crystal & symmetry & expt. & functional & remark & E$_{form}$ [eV/atom] \\
\hline
tetragonal Ti$_{7}$Au & P4/mmm & - & PBEsol & - & -0.1 \\
trigonal CsPbBiI$_{6}$ & P312 & - & r²SCAN+D3(BJ) & doubtful: it includes the strain energy of another functional's geometry & -1.1 \\
orthorhombic Ta$_{4}$Pd$_{3}$Pt$_{3}$ & Cmmm & - & HSE06 & - & -0.6 \\
orthorhombic RhPt$_{2}$NiAl$_{4}$ & Cmmm & - & r2SCAN & - & -0.9 \\
BaHfP2 & R-3m & - & r2SCAN & - & -1.3 \\
NbMnRu2 & P4/mmm & - & r²SCAN-L & doubtful: it includes the strain energy of another functional's geometry & -0.3 \\
monoclinic ordered In$_{0.25}$Ga$_{0.25}$Al$_{0.5}$Sb$_{0.25}$As$_{0.75}$ & Cm & - & optB88-vdW & doubtful: it includes the strain energy of another functional's geometry & -0.1 \\
orthorhombic SeO$_{2}$ & Ima2 & SeO2 (P42/mbc): formation enthalpy -53.8 kcal/mol (298 K) & LDA & doubtful: it includes the strain energy of another functional's geometry & -0.9 \\
orthorhombic AlB$_{3}$P$_{2}$Bi$_{2}$ & Cmm2 & - & LDA & - & 0.4 \\
Cr8NiPd & Cmmm & - & PBEsol & doubtful & 0.1 \\
tetragonal ordered Hf$_{0.5}$Zr$_{0.5}$RuAs & P$\bar{4}$m2 & - & WC & doubtful: it includes the strain energy of another functional's geometry & -0.6 \\
orthorhombic AlB$_{2}$N$_{3}$ & Imm2 & - & PET-OMAD-S (machine-learned potential) & - & -1.2 \\
BeZn3S4 & I-42m & - & SG4 & - & -0.8 \\
TaMoSi & Ima2 & - & HSE06 & doubtful: it includes the strain energy of another functional's geometry & -0.5 \\
trigonal K$_{2}$PtC$_{2}$ & P$\bar{3}$m1 & - & r2SCAN & - & -0.2 \\
trigonal ZnGa$_{2}$GeO$_{6}$ & P$\bar{3}$m1 & - & RPA@r²SCAN & - & -1.8 \\